crystal, system, theory, remark, result
splitting of surface-bound Mo(NH)Cl₃ into surface-bound MoNCl₃ and one hydrogen adatom on the (001) face of beta-Mo₂N terminated by molybdenum and nitrogen, -, harmonic transition-state theory on rev-vdW-DF2, this method missed its lab check on barriers, "log10 of the backward rate constant in s⁻¹ (300 °C, per site at unit coverages) 3.0"
reaction HI* + O* → OH* + I* on Al-terminated θ-CuAl2(001), -, harmonic transition-state theory on rev-vdW-DF2, this method missed its lab check on barriers; a lower minimum than the products' lies just after the saddle, "log10 of the backward rate constant in s⁻¹ (300 °C, per site at unit coverages) 5.8"
decomposition of surface-bound SiCl₄ to surface-bound SiCl₃ and chlorine adatom on Mo(321), -, harmonic transition-state theory on RPBE//rev-vdW-DF2, further bonds break past the saddle, "log10 of the backward rate constant in s⁻¹ (300 °C, per site at unit coverages) -4.9; log10 of the reaction probability per collision from the gas (300 °C) -5.8"
the reaction HCOOH* → HCOO* + H* on Rh(111) precovered with 9.9 CO per nm², 1.01 nm² cell, harmonic transition-state theory on RPBE//rev-vdW-DF2, "the barrier may be too high, as the path starts above the reactants' lowest state", "log10 of the backward rate constant in s⁻¹ (300 °C, per site at unit coverages) 9.5"
H loss from SiH₃Cl* to form SiH₂Cl* and H* on the Si-terminated (111) facet of C54-type TiSi₂ already bearing 17.6 Ti adatoms per nm², surface cell area 1.36 nm², harmonic transition-state theory on rev-vdW-DF2, "this method missed its lab check on clean surfaces' barriers; the program warned about an electronic state; an adsorbed state may be short-lived; the path may rise further; only an estimate, as no saddle converged; may be too fast, as any rise to the separated fragments isn't counted; a reactant or product has no intact minimum; further bonds break past the saddle", "log10 of the backward rate constant in s⁻¹ (300 °C, per site at unit coverages) -13.6"
Al(Me-amd)(CH₃)₂(a) → Al(CH₃)₂(a) + Me-amd(a) over NiAl(110) with Al/Ni termination, "Me-amd: N,N'-dimethylacetamidinate", harmonic transition-state theory on RPBE//rev-vdW-DF2, -, "log10 of the backward rate constant in s⁻¹ (300 °C, per site at unit coverages) 6.7; log10 of the reaction probability per collision from the gas (300 °C) -14.4"
SiF₂I₂* → SiFI₂* + F* on the Si-terminated NiSi₂(111) surface, -, harmonic transition-state theory on RPBE//rev-vdW-DF2, "only an estimate, as no saddle converged", "log10 of the backward rate constant in s⁻¹ (300 °C, per site at unit coverages) -0.5; log10 of the reaction probability per collision from the gas (300 °C) -13.5"
Al(CH₃)₂ClI* → Al(CH₃)₂Cl* + I* on the Al-terminated Al₃Ti(110) surface, -, harmonic transition-state theory on r2SCAN+rVV10//rev-vdW-DF2, the same calculation in rev-vdW-DF2 missed its lab check on barriers; an adsorbate has partly split, "log10 of the backward rate constant in s⁻¹ (300 °C, per site at unit coverages) 7.4"
the reaction SiH2F2* → SiHF2* + H* on Ru(0001), -, harmonic transition-state theory on r2SCAN+rVV10//rev-vdW-DF2, the same calculation in rev-vdW-DF2 missed its lab check on barriers; it probably has a faster way to split; no saddle was found on the path; a reactant or product has no intact minimum, "log10 of the backward rate constant in s⁻¹ (300 °C, per site at unit coverages) -9.2"
the reaction SiClI* → SiI* + Cl* on Ni/Si-terminated NiSi(111), -, harmonic transition-state theory on r2SCAN+rVV10//rev-vdW-DF2, "the same calculation in rev-vdW-DF2 missed its lab check on barriers; no saddle, as the path falls straight to the products; further bonds break past the saddle", "log10 of the backward rate constant in s⁻¹ (300 °C, per site at unit coverages) 3.0"
reaction Mo(N(CH3)2)4* → Mo(N(CH3)2)3* + N(CH3)2* on Si-terminated tetragonal MoSi2(112) precovered with 15.7 Si per nm², surface cell area 1.65 nm², harmonic transition-state theory on rev-vdW-DF2, "this method missed its lab check on clean surfaces' barriers; the surface itself rearranges; an adsorbed state may be short-lived; the layer rearranges into a lower form than its reference; the barrier may be too high, as the path starts above the reactants' lowest state; the search may have missed a lower arrangement of the layer; the layer is metastable", "log10 of the backward rate constant in s⁻¹ (300 °C, per site at unit coverages) -6.5"
surface reaction AlH₃Br* → AlH₃* + Br* on the Al-terminated γ-TiAl(110) surface, -, harmonic transition-state theory on RPBE//rev-vdW-DF2, -, "log10 of the backward rate constant in s⁻¹ (300 °C, per site at unit coverages) 11.7"
reaction SiH3OC(CH3)(CHC(CH3)(O))* → acac* + SiH3* on Sc/Si-terminated ScSi(010) (axes c < a < b), acac: acetylacetonate, harmonic transition-state theory on rev-vdW-DF2, this method missed its lab check on barriers; the program warned about an electronic state; it probably has a faster way to split, "log10 of the backward rate constant in s⁻¹ (300 °C, per site at unit coverages) 5.9; log10 of the reaction probability per collision from the gas (300 °C) 0.0"
reaction ZrI4* + SiCl3* → ZrI3* + SiCl3I* on Si-terminated ZrSi2(021) (axes c < a < b), -, harmonic transition-state theory on r2SCAN+rVV10//rev-vdW-DF2, "the same calculation in rev-vdW-DF2 missed its lab check on barriers; close to its periodic image, so may depend on the cell's size; a lower minimum than the products' lies just after the saddle", "log10 of the backward rate constant in s⁻¹ (300 °C, per site at unit coverages) 13.1"
SiBrI₃* → SiBrI₂* + I* on the Si-terminated NbSi₂(10-12) surface, -, harmonic transition-state theory on RPBE//rev-vdW-DF2, it probably has a faster way to split, "log10 of the backward rate constant in s⁻¹ (300 °C, per site at unit coverages) 0.4; log10 of the reaction probability per collision from the gas (300 °C) -8.2"
*AlH(CH₃)Cl → *Al(CH₃)Cl + *H on the Al/Ir-terminated IrAl(110) facet, -, harmonic transition-state theory on r2SCAN+rVV10//rev-vdW-DF2, the same calculation in rev-vdW-DF2 missed its lab check on barriers; no saddle was found on the path, "log10 of the backward rate constant in s⁻¹ (300 °C, per site at unit coverages) 11.9; log10 of the reaction probability per collision from the gas (300 °C) 0.0"